First-principles data

formula & symmetry & case & functional & result \\
\hline
W2Re2TeSSe6 & Pm & - & rVV10 & bulk modulus K 45 GPa \\
ordered Cd0.5Hg0.5S & C2 & biaxial ε∥ = +2.4%, (010) plane & HSE & computed minimum direct band gap 1.651 eV \\